First-principles data

rev-vdW-DF2 run on CO loss from cyclo[C(CC)CHCHC(CO)CHCH]* on Ru(10-11) to give cyclo[C(CC)CHCHCCHCH]* and CO* (remark: this method missed its lab check) finished: activation energy (Ea) relative to the adsorbed reactant state = 0.93 eV
RPBE//rev-vdW-DF2 run on Al(Me-amd)(C2H5)* → Al(C2H5)* + Me-amd* on Al/Co-terminated CoAl(110), Me-amd: N,N'-dimethylacetamidinate finished: activation energy (Ea) relative to the adsorbed reactant state = 0.28 eV
r²SCAN+rVV10//rev-vdW-DF2 run on AlH(a) → Al(a) + H(a) dissociation step on the Mo(110) facet (remark: the same calculation in rev-vdW-DF2 missed its lab check) finished: activation energy (Ea) relative to the adsorbed reactant state = 0.17 eV
RPBE//rev-vdW-DF2 run on the reaction COH* → CO* + H* on Rh(111) finished: activation energy (Ea) relative to the adsorbed reactant state = 1.05 eV
r²SCAN+rVV10//rev-vdW-DF2 run on fragmentation of surface-bound CH2C(C)CH2 into surface-bound CH2CCH2 and a carbon adatom on the (001) face of beta-Mo2N terminated by molybdenum and nitrogen (remark: the same calculation in rev-vdW-DF2 missed its lab check) finished: activation energy (Ea) relative to the adsorbed reactant state = 2.08 eV
r²SCAN+rVV10//rev-vdW-DF2 run on CHNH2* dissociation into NH2* and CH* on F-precovered Ir(111) (9.7 F/nm²), 1.03 nm² cell (remark: the same calculation in rev-vdW-DF2 missed its lab check on clean surfaces' barriers) finished: activation energy (Ea) relative to the adsorbed reactant state = 1.50 eV, activation barrier for the back reaction starting from separately adsorbed products = 1.15 eV, ETS(covered) − ETS(clean), both relative to the gas phase = -0.78 eV